Calculated properties

Task: estimate the DFT (LDA) result for indium-doped wurtzite AlN (4.17% of cation sites) (stress-free, one quasi-random Al46In2N48 cell).
Answer: κ⊥ (static, perpendicular to c, fixed strain) 8.22 and static k value along c at fixed strain 9.68

Task: estimate the LDA on r2SCAN+rVV10 geometries result for a short-circuited Mo(110)/Hf₀.₅Zr₀.₅O₂(001)/Mo(110) capacitor with a polar Pca2_1 film (8 cation planes thick, ordered alloy, bcc Mo strained to fit the film, abrupt single-domain model, polarization counted from cubic fluorite, with 1/2 O removed and 1/2 N added for each outermost cation at its top interface) (remark: not checked against measurements; such voltages were far off in lab checks, mostly with the wrong sign).
Answer: built-in potential difference at zero D field (electron SBH, top minus bottom) -0.08 V